We ran BSE on r²SCAN on Lu4Al2O9 in P21/c (element: O, site: O4) and found that its depth of the O K edge's first peak under the conduction band by the Bethe-Salpeter equation is -0.2 eV and its linear dichroism of the O K edge is 2.47 Mb.

We ran BSE on r²SCAN on Sr2Hf7O16 in R-3 (element: O, site: O4) and found that its depth of the O K edge's first peak under the conduction band by the Bethe-Salpeter equation is 0.4 eV and its linear dichroism of the O K edge is 0.43 Mb.

When ZnBeO2 in Pna2_1 (element: O, site: O2) is calculated with BSE on r²SCAN, the depth of the O K edge's first peak under the conduction band by the Bethe-Salpeter equation is -1.2 eV and the linear dichroism of the O K edge is 1.65 Mb.

We ran BSE on r²SCAN on alpha-NaVO3 in C2/c (element: O, site: O3) and found that its depth of the O K edge's first peak under the conduction band by the Bethe-Salpeter equation is 1.9 eV and its linear dichroism of the O K edge is 2.58 Mb.

When Y4Zr3O12 in P-1 (element: O, site: O3) is calculated with BSE on r²SCAN, the depth of the O K edge's first peak under the conduction band by the Bethe-Salpeter equation is 1.0 eV and the linear dichroism of the O K edge is 1.97 Mb.

We ran BSE on r²SCAN on Y3InO6 in Ia-3 (element: O) and found that its depth of the O K edge's first peak under the conduction band by the Bethe-Salpeter equation is -1.7 eV and its linear dichroism of the O K edge is 0.00 Mb.

We ran BSE on r²SCAN on Tl2Ti2O5 in C2/m (element: O, site: O3) and found that its depth of the O K edge's first peak under the conduction band by the Bethe-Salpeter equation is -0.1 eV and its linear dichroism of the O K edge is 2.28 Mb.

When alpha-Y2TiO5 (element: O, site: O2) is calculated with BSE on r²SCAN, the depth of the O K edge's first peak under the conduction band by the Bethe-Salpeter equation is 0.9 eV and the linear dichroism of the O K edge is 1.83 Mb.